| compound | space group | case | method | remark | result | experimental value |
|---|---|---|---|---|---|---|
| 3C-SiC | - | beryllium dopant on a silicon site (BeSi), total magnetic moment 2 μB for q = 0 and 1 μB for q = -1 | r2SCAN | the spin is unsure; this method missed its lab check | (0/-1) CTL above the VBM 0.23 eV; (0/-1) CTL below the CBM 1.50 eV | SiC (6H, P63mc): defect level above the valence band = 0.6 eV (for Be, acceptor, one of several levels listed) |
| trigonal LiNbO₃ | - | zirconium dopant on a niobium site (ZrNb) | HSE06 | less sure for a partly filled d or f shell; the host's gap is unsure | (+3/+1) CTL above the VBM 1.23 eV; (+3/+1) CTL below the CBM 3.90 eV; (+1/-1) CTL above the VBM 1.28 eV; (+1/-1) CTL below the CBM 3.85 eV | - |
| extra Sc atom in hydrogenated amorphous silicon carbide (SiC:H) with 42% H | - | cell average, taking the minimum-energy configuration from each cell | r²SCAN+rVV10 on r²SCAN geometries | not checked against measurements; the glass is a bond-switching model; charge or spin leaves the guest in some cells | (+1/0) CTL above the VBM 1.34 eV | - |
| Si₂CN₄ | Aea2 | vanadium dopant on a carbon site | G₀W₀@r²SCAN + r²SCAN relaxation energies | less sure for a partly filled d or f shell; an unsure finite-size correction; the carriers may be the host's own; a charge may not be stable; the host's gap may be too narrow; not converged with the cell's size; not checked against measurements | (-2/-3) CTL above the VBM 5.72 eV | - |
| orthorhombic Sb₂Se₃ | - | phosphorus interstitial (Pᵢ) | HSE06 | a lower state may be missing; this method missed its lab check | (+3/+1) CTL above the VBM 0.77 eV; (+3/+1) CTL below the CBM 0.68 eV; (+1/-1) CTL above the VBM 0.79 eV; (+1/-1) CTL below the CBM 0.66 eV | - |
| MgZnSe₂ | P4̄m2 | nitrogen interstitial (Nᵢ), ordered alloy | DD-RSH-CAM | a lower state may be missing; a charge may not be stable; this method missed its lab check | (+2/+1) CTL above the VBM 0.01 eV; (+2/+1) CTL below the CBM 3.74 eV | - |
| WO₃ | P2₁/c | platinum interstitial (Ptᵢ) | G₀W₀@r²SCAN + r²SCAN relaxation energies | a lower state may be missing; spin-orbit coupling matters here, and is left out; less sure for a partly filled d or f shell; an unsure finite-size correction; the carriers may be the host's own; a charge may not be stable; the host's gap is unsure; not converged with the cell's size; not checked against measurements | (+5/+4) CTL above the VBM 0.03 eV | - |
| ferroelectric LiTaO₃ | - | copper dopant on a tantalum site (CuTa) | HSE06 | less sure for a partly filled d or f shell; the carriers may be the host's own; a charge may not be stable; the host's gap is unsure; this method missed its lab check | (+4/+3) CTL above the VBM 0.72 eV; (+4/+3) CTL below the CBM 4.71 eV | - |
| tungstenite (WS₂) | P6₃/mmc | titanium dopant on a tungsten site (TiW), total magnetic moment 0 μB for q = 0 and 1 μB for q = -1 | HISS | this method missed its lab check | (0/-1) CTL above the VBM 0.11 eV; (0/-1) CTL below the CBM 1.54 eV | - |
| monoclinic HfO2 | P21/c | C on O's site next to Lu on Hf's site, in its lowest form at each charge | DD-r²SCAN | not checked against measurements | (+2/0) CTL above the VBM 3.54 eV; rate of change with pressure of ET − EV for the (+2/0) level 21 meV/GPa; pressure coefficient of the (+2/0) transition level relative to the conduction band, as depth below the CBM -14 meV/GPa | - |
| Ti-for-S substitution in a freestanding 1T-phase HfS₂ monolayer | - | - | rev-vdW-DF2 | the same atoms are lower as another defect; its spin or shape changed in this method; such values missed their lab check | (0/-1) CTL above the VBM 1.31 eV; (0/-1) CTL below the CBM -0.09 eV; vacuum-referenced (0/-1) charge transition level -5.21 eV | - |
| c-Si | - | substitutional tellurium dopant adjacent to a substitutional antimony dopant (TeSi–SbSi), total magnetic moment 1 μB for q = +2 and 0 μB for q = +1 | HISS | it has rearranged away from the named sites; the pair isn't bound at some charges; this method missed its lab check | (+2/+1) CTL above the VBM 0.46 eV; (+2/+1) CTL below the CBM 0.96 eV | - |
| α-Ga2O3 | R-3c | Ca on Ga's site | HSE06 | the host's gap may be too narrow; not checked against measurements | (+1/-1) CTL above the VBM 0.89 eV; (+1/-1) CTL below the CBM 3.75 eV | - |
| single Ti-for-W substitution in a freestanding 2H-WSe₂ monolayer strained in plane to εxx = εyy = −2% | - | - | HSE06 | such values missed their lab check | (+1/0) CTL above the VBM -0.11 eV; (+1/0) CTL below the CBM 2.26 eV; vacuum-referenced (+1/0) charge transition level -5.51 eV; (0/-1) CTL above the VBM 0.72 eV; (0/-1) CTL below the CBM 1.43 eV; vacuum-referenced (0/-1) charge transition level -4.68 eV | - |
| interstitial Au atom in amorphous hydrogenated silicon nitride, a-SiN:H, containing 20 at.% H | - | cell average, taking the minimum-energy configuration from each cell | PBEsol on r²SCAN geometries | not checked against measurements; the glass is a bond-switching model; the guest binds to a flaw of the glass in some cells; this method may prefer other sites; inside a band | (+3/+1) CTL above the VBM -0.18 eV | - |
| monoclinic ZrO₂ | - | scandium dopant on a zirconium site adjacent to a scandium dopant on a zirconium site (ScZr–ScZr), ground-state structure at each charge state q | HSE06 | the pair may not be bound; its two charges lie on unlike sites or axes; not checked against measurements | (0/-2) CTL above the VBM 1.30 eV; rate of change with pressure of ET − EV for the (0/-2) level 4 meV/GPa; pressure coefficient of the (0/-2) transition level relative to the conduction band, as depth below the CBM -7 meV/GPa | - |
| C | Fd3̄m | aluminum-vacancy complex (VC–AlC), total magnetic moment 1 μB for q = 0 and 2 μB for q = -1 | HSE06 | - | (0/-1) CTL above the VBM 1.35 eV; (0/-1) CTL below the CBM 3.95 eV | - |
| Al₂SbAs | P4̄m2 | potassium dopant on an aluminum site (KAl), ordered alloy | DD-RSH-CAM | spin-orbit coupling matters here, and is left out; a charge may not be stable | (+1/0) CTL above the VBM 0.40 eV; (+1/0) CTL below the CBM 1.02 eV; (0/-1) CTL above the VBM 0.62 eV; (0/-1) CTL below the CBM 0.81 eV | - |
| AlSb | F-43m | interstitial Pt | DD-RSH-CAM | a lower state may be missing; spin-orbit coupling matters here, and is left out; may be too deep; less sure for a partly filled d or f shell; a charge may not be stable; this method missed its lab check | (0/-2) CTL above the VBM 1.55 eV; (0/-2) CTL below the CBM 0.24 eV | - |
| N on O's site in amorphous In-Zn oxide (In:Zn = 1:2) | - | at an O site originally bonded to Zn at 2.00 Å, In at 2.08 Å, Zn at 2.09 Å, In at 2.09 Å | HSE06 (relaxed in HSE06) | a learned potential made the glass; not checked against measurements, and a related check on crystals missed; one site in one model; may include the glass's own relaxation; a lower form of another sort isn't counted | (+1/-1) CTL above the VBM 1.97 eV | - |
| bixbyite La₂O₃ | - | titanium interstitial (Tiᵢ) | DD-RSH-CAM | a lower state may be missing; less sure for a partly filled d or f shell; r2SCAN misplaces the host's 4f levels; a charge may not be stable; the host's gap may be too wide; this method missed its lab check | (+2/+1) CTL above the VBM 5.11 eV; (+2/+1) CTL below the CBM 1.11 eV; (+1/0) CTL above the VBM 5.34 eV; (+1/0) CTL below the CBM 0.88 eV | - |
| sapphire (Al₂O₃) | - | platinum dopant on an aluminum site (PtAl), total magnetic moment 1 μB for q = +2 and 0 μB for q = +1 | DD-r²SCAN | - | (+2/+1) CTL above the VBM 0.88 eV; (+2/+1) CTL below the CBM 9.27 eV | - |
| Al₇BN₈ | Cm | iridium dopant on an aluminum site (IrAl), atomically ordered alloy, substitution at the 4b Wyckoff site, 4 neighbouring N atoms, average site–N distance 1.90 Å | HSE06 | spin-orbit coupling matters here, and is left out; less sure for a partly filled d or f shell; a charge may not be stable; the host's gap may be too narrow | (+3/+2) CTL above the VBM 0.24 eV; (+3/+2) CTL below the CBM 4.80 eV | - |
| HfZrO₄ | Pc | oxygen vacancy defect adjacent to a gallium dopant on a hafnium site (VO–GaHf), O site, CN = 2 Hf + 1 Zr, ⟨d⟩ = 2.11 Å, M = 1 μB (q = 0) and 0 μB (q = -1) | HISS | one charge is never the lowest (negative U); this method missed its lab check | (0/-1) CTL above the VBM 4.00 eV; (0/-1) CTL below the CBM 2.50 eV | - |